RbMnF$_{4}$ (P2$_{1}$/c, no. 14) (at 300 K) was studied in r2SCAN+U, where its frequency at 50% cumulative lattice thermal conductivity equals 60 cm^-1 and its frequency at 90% cumulative lattice thermal conductivity equals 557 cm^-1.